Calculated properties

* MgZr3Rh4 (R-3m), (11-20) surface, 11.4 Å film: HSE03 calculated band gap 0.00 eV
* Sc<sub>5</sub>Si<sub>3</sub> (P6<sub>3</sub>/mcm), Mo substituting for Sc (Mo<sub>Sc</sub>) (15-fold site), sublattice concentration 1/20: PBEsol substitution energy 1.22 eV
* LaScRhSi2 (I-4m2), neutral Rh-on-Sc antisite, 25-atom cell, from the pure elements: SevenNet-0 (machine-learned potential) E<sub>f</sub> -0.61 eV
* AlB<sub>2</sub>PAs<sub>2</sub> (Imm2), neutral B-on-As antisite defect (B<sub>As</sub>), 30-site supercell, all Δμ = 0 relative to the elemental phases: r2SCAN+rVV10 (remark: doubtful: it includes the strain energy of another functional's geometry) E<sub>f</sub> 2.91 eV
* Co<sub>5</sub>Fe<sub>2</sub> (C2/m): PBEsol+DMFT max. long-lived d moment (PM state) 0.982 Bohr magnetons, max. instantaneous d moment 2.063 Bohr magnetons, mass enhancement factor 2.097
* YPdAuAg (I-4m2), neutral Y vacancy, 32-atom cell: HSE06 mean density of states in a window of roughly ±0.4 eV centred on E<sub>F</sub> 0.355 states/eV per atom
* Cu2CdSiS3Se (Cm), As substituting for S (site 1 of 2), 1 in 12: HSE06 calculated largest energy gap near the Fermi level 1.407 eV, calculated gap between the highest occupied and lowest unoccupied levels 0.000 eV
* YIr6Ge3Si (P-6m2): HSE06 mean density of states in a window of roughly ±0.4 eV centred on E<sub>F</sub> 0.244 states/eV per atom
* Ir8Te5S7 (P1): PET-OMAD-S+D3(BJ) (machine-learned potential) S-wave velocity of the polycrystalline material 2.366 km s⁻¹, elastic Debye temperature θ<sub>D</sub> 301.4 K
* Ga<sub>6</sub>ScLa (P4/mmm), Sn substituting for Ga (Sn<sub>Ga</sub>) (next to 8 Ga and 4 La), sublattice concentration 1/24: HSE06 mean density of states in a window of roughly ±0.4 eV centred on E<sub>F</sub> 0.355 states/eV per atom
* Sc2BiSbTe6 (Pm): HSE06+D3 calculated lowest direct bandgap 1.203 eV
* Cu<sub>5</sub>Ag<sub>2</sub>Ni (R3m), Cd substituting for Ag (Cd<sub>Ag</sub>) (next to 6 Ag and 6 Cu), Cd doping level: 12.5%: PBEsol (remark: doubtful) spin polarisation in the vicinity of the Fermi level -10.72 %, total spin moment per cell 0.741 Bohr magnetons, highest spin moment of any atom 0.203 Bohr magnetons
* NiTi<sub>4</sub>Ge<sub>3</sub> (I4/mcm): PBEsol elastic stiffness c13 76.38 GPa, elastic stiffness c33 281.6 GPa, elastic stiffness c44 33.66 GPa, highest spin moment of any atom 0.087 Bohr magnetons, Poisson's ratio (Hill) 0.319, longitudinal sound velocity v<sub>l</sub> (polycrystalline) 5.966 km s⁻¹
* Sc<sub>3</sub>Y<sub>5</sub>Sb<sub>8</sub> (R-3m), neutral Y vacancy defect (Vac<sub>Y</sub>) (site 2 of 3), 32-site supercell, all Δμ = 0 relative to the elemental phases: PET-OMat-S (machine-learned potential) E<sub>f</sub> 4.18 eV
* Sn<sub>6</sub>AuPdSb<sub>2</sub>, (100) surface slab, ~12 Å thick, indexed on the ordered crystal's axes, outermost Sn replaced by In: BEEF-vdW (remark: doubtful: the cells may differ in a second way, such as a distortion that only some of them made, so their differences needn't come from the stated change) work function 4.22 eV
* InZnF<sub>6</sub> (R-3): PBEsol elastic stiffness c33 60.75 GPa, elastic stiffness c44 33.31 GPa, Poisson's ratio (Hill) 0.083, longitudinal sound velocity v<sub>l</sub> (polycrystalline) 3.132 km s⁻¹, S-wave velocity of the polycrystalline material 2.112 km s⁻¹, elastic Debye temperature θ<sub>D</sub> 286.0 K